DFT results

A P_O center in rhombohedral ZnInGaO₄ [R3m] (3a site, 3-fold coordinated by Ga, average neighbour distance 1.91 Å, at the chemical potentials giving the lowest formation energy, μ_P = -1.35 eV and μ_O = -3.07 eV referenced to the elements) was studied in r2SCAN with HSE06 band edges (remark: an unsure finite-size correction; not checked against measurements), where its formation energy at the VBM for charge state +4 equals -4.10 eV.
Within r2SCAN with HSE06 band edges, a Moᵢ center in rutile TiO₂ [P4₂/mnm] (at the chemical-potential limit giving the lowest formation energy, Δμ(Mo) = 0 eV (elemental reference)) (remark: a lower state may be missing; an unsure finite-size correction; not checked against measurements) is found to have a formation energy at the VBM for charge state +6 of -13.61 eV and a defect formation energy with E_F halfway between the VBM and CBM of -3.48 eV.
Ir on Si's site in 3C-SiC [F-43m] (in the growth that favours it most, with chemical potentials relative to the elements of -0.87 eV for Ir and -0.59 eV for Si) was studied in r2SCAN with HSE06 band edges (remark: not checked against measurements), where its formation energy at the VBM for charge state +2 equals 2.99 eV, its formation energy at the VBM for charge state +1 equals 3.00 eV, its formation energy at the VBM for charge state 0 equals 5.01 eV, its formation energy at the VBM for charge state -1 equals 7.39 eV, its formation energy at the VBM for charge state -2 equals 10.28 eV and its defect formation energy with E_F halfway between the VBM and CBM equals 4.12 eV.
Interstitial Li in ZrO2 [Pca21] (in the growth that favours it most, with chemical potentials relative to the elements of -0.6 eV for Li) was studied in r2SCAN with HSE06 band edges + a polaron self-interaction correction (remark: a lower state may be missing; not checked against measurements), where its formation energy at the VBM for charge state 0 equals 1.97 eV.
Within r2SCAN with HSE06 band edges, Fe on Si's site in β-Si3N4 [P63/m] (in the growth that favours it most, with chemical potentials relative to the elements of 0 eV for Fe and -1.6 eV for Si) (remark: not converged with the cell's size; the defect may not keep this charge in a larger cell; not checked against measurements) is found to have a formation energy at the VBM for charge state +2 of 2.99 eV.
Within r2SCAN with HSE06 band edges, a Ta_Si center in tetragonal GeSi₃ [P4̄m2] (ordered alloy, Wyckoff position 2g with 2 Si and 2 Ge neighbors at an average distance of 2.38 Å, most favorable growth conditions for this defect, Δμ_Ta = -1.38 eV, Δμ_Si = 0 eV) (remark: the defect may not keep this charge in a larger cell; not checked against measurements) is found to have a formation energy at the VBM for charge state -2 of 7.14 eV.
An In_Zr center in triclinic HfZrO₄ [P1̄] (ordered alloy, at the chemical-potential limit that minimizes the defect formation energy, μ_In = -2.98 eV and μ_Zr = -9.04 eV referenced to the elements) was studied in r2SCAN with HSE06 band edges + a polaron self-interaction correction (remark: not checked against measurements), where its formation energy at the VBM for charge state 0 equals 2.04 eV.
Interstitial As in rutile SnO2 [P42/mnm] (in the growth that favours it most, with chemical potentials relative to the elements of 0 eV for As) was studied in r2SCAN with HSE06 band edges (remark: a lower state may be missing; an unsure finite-size correction; not checked against measurements), where its formation energy at the VBM for charge state +5 equals -5.33 eV and its formation energy at the VBM for charge state +4 equals -3.46 eV.
Within r2SCAN with HSE06 band edges, a Zr_Hf center in hafnon (HfSiO₄) (under the most favourable growth conditions for the dopant, Δμ_Zr = -9.29 eV and Δμ_Hf = -9.45 eV relative to the elemental phases) (remark: not checked against measurements) is found to have a formation energy at the VBM for charge state 0 of 0.00 eV, a formation energy at the VBM for charge state -1 of 6.51 eV and a defect formation energy with E_F halfway between the VBM and CBM of 0.00 eV.
P on Si's site in zinc-blende GeSi [F-43m] (in the growth that favours it most, with chemical potentials relative to the elements of -0.36 eV for P and 0 eV for Si) was studied in r2SCAN with HSE06 band edges (remark: not checked against measurements), where its formation energy at the VBM for charge state +1 equals 0.12 eV and its defect formation energy with E_F halfway between the VBM and CBM equals 0.67 eV.
Within r2SCAN with HSE06 band edges, a Fᵢ center in cubic CeO₂ (at Δμ(F) = 0 eV vs. the element) (remark: a lower state may be missing; not checked against measurements) is found to have a formation energy at the VBM for charge state -1 of 0.47 eV and a defect formation energy with E_F halfway between the VBM and CBM of -1.35 eV.
Ti on Al's site in YAl3N4 [Cm] (an ordered alloy, on the 2a site with 4 N neighbours at a mean 1.95 Å, in the growth that favours it most, with chemical potentials relative to the elements of -1.06 eV for Ti and -0.42 eV for Al) was studied in r2SCAN with HSE06 band edges (remark: the host itself is unstable; the chemical potentials are unsure; not checked against measurements), where its formation energy at the VBM for charge state +1 equals -2.10 eV, its formation energy at the VBM for charge state -1 equals 4.83 eV and its defect formation energy with E_F halfway between the VBM and CBM equals -0.25 eV.
Within r2SCAN+rVV10 with HSE06 band edges, interstitial Si in AlSb [F-43m] (in the growth that favours it most, with chemical potentials relative to the elements of 0 eV for Si) (remark: a lower state may be missing; the defect may not keep this charge in a larger cell; an unsure finite-size correction; not checked against measurements) is found to have a formation energy at the VBM for charge state +3 of 2.65 eV.
Within r2SCAN+rVV10 with HSE06 band edges, a Cuᵢ center in cubic In₃AlAs₄ [P4̄3m] (ordered phase of the alloy, optimal growth conditions for incorporation, Cu chemical potential 0 eV relative to its elemental reference) (remark: a lower state may be missing; not checked against measurements) is found to have a formation energy at the VBM for charge state +1 of 0.45 eV and a defect formation energy with E_F halfway between the VBM and CBM of 0.97 eV.
A Kᵢ center in MgO (at the chemical-potential limit giving the lowest formation energy, Δμ(K) = 0 eV (elemental reference)) was studied in r2SCAN with HSE06 band edges (remark: a lower state may be missing; not checked against measurements), where its formation energy at the VBM for charge state +1 equals 6.43 eV and its defect formation energy with E_F halfway between the VBM and CBM equals 9.70 eV.
A Ta_Hf center in ferroelectric orthorhombic HfO₂ (atoms exchanged with reservoirs of the pure elements) was studied in hybrid DFT (HSE06) (remark: an unsure finite-size correction; a hybrid suits this metal reservoir poorly; not checked against measurements), where its formation energy at the VBM for charge state -5 equals 30.53 eV.
A Pᵢ center in rhombohedral YOF (at the chemical-potential limit giving the lowest formation energy, Δμ(P) = 0 eV (elemental reference)) was studied in r2SCAN with HSE06 band edges (remark: a lower state may be missing; an unsure finite-size correction; not checked against measurements), where its formation energy at the VBM for charge state +3 equals -4.93 eV and its defect formation energy with E_F halfway between the VBM and CBM equals 5.03 eV.
Within r2SCAN+rVV10 with HSE06 band edges, a Niᵢ center in orthorhombic GeAsSe [Pnna] (at the chemical-potential limit giving the lowest formation energy, Δμ(Ni) = -0.64 eV (elemental reference)) (remark: a lower state may be missing; not checked against measurements) is found to have a formation energy at the VBM for charge state +2 of 0.34 eV, a formation energy at the VBM for charge state +1 of 0.56 eV, a formation energy at the VBM for charge state 0 of 1.46 eV and a defect formation energy with E_F halfway between the VBM and CBM of 1.46 eV.
Within r2SCAN+rVV10 with HSE06 band edges, a Taᵢ center in 1T-HfS₂ (at Δμ(Ta) = 0 eV vs. the element) (remark: a lower state may be missing; not converged with the cell's size; not checked against measurements) is found to have a formation energy at the VBM for charge state +4 of -3.98 eV.
Within r2SCAN with HSE06 band edges + a hydrogenic model with r2SCAN's band mass, an Y_Ba center in tetragonal BaTiO₃ (under the most favourable growth conditions for the dopant, Δμ_Y = -2.44 eV and Δμ_Ba = -1.67 eV relative to the elemental phases) (remark: the perfect host is probably unstable at 0 K; not checked against measurements) is found to have a formation energy at the VBM for charge state 0 of 0.44 eV.
Within r2SCAN with HSE06 band edges, a Hᵢ center in cubic SrTiO₃ [Pm3̄m] (at the chemical-potential limit giving the lowest formation energy, Δμ(H) = -0.71 eV (elemental reference)) (remark: a lower state may be missing; not checked against measurements) is found to have a formation energy at the VBM for charge state +1 of -1.34 eV and a defect formation energy with E_F halfway between the VBM and CBM of 0.32 eV.
A Sb_Se center in monoclinic As₂Se₃ [C2/m] (Wyckoff position 4i, 3-fold coordinated by As at 2.58 Å on average, chemical potentials chosen to minimize the formation energy, μ_Sb = -0.41 eV and μ_Se = -0.2 eV referenced to the elements) was studied in r2SCAN+rVV10 with HSE06 band edges (remark: not checked against measurements), where its formation energy at the VBM for charge state +3 equals 0.50 eV, its formation energy at the VBM for charge state +2 equals 0.98 eV, its formation energy at the VBM for charge state +1 equals 1.01 eV, its formation energy at the VBM for charge state 0 equals 1.56 eV, its formation energy at the VBM for charge state -1 equals 1.65 eV and its defect formation energy with E_F halfway between the VBM and CBM equals 1.12 eV.
Within r2SCAN+rVV10 with HSE06 band edges, a Ge_Se center in 2H-WSe₂ [P6₃/mmc] (under the most favourable growth conditions for the dopant, Δμ_Ge = 0 eV and Δμ_Se = -0.92 eV relative to the elemental phases) (remark: not checked against measurements) is found to have a formation energy at the VBM for charge state 0 of 2.24 eV, a formation energy at the VBM for charge state -1 of 2.72 eV, a formation energy at the VBM for charge state -2 of 3.84 eV and a defect formation energy with E_F halfway between the VBM and CBM of 1.97 eV.
A Crᵢ center in GaP (at the chemical-potential limit giving the lowest formation energy, Δμ(Cr) = -0.14 eV (elemental reference)) was studied in r2SCAN with HSE06 band edges (remark: a lower state may be missing; the defect may not keep this charge in a larger cell; not checked against measurements), where its formation energy at the VBM for charge state -2 equals 8.43 eV.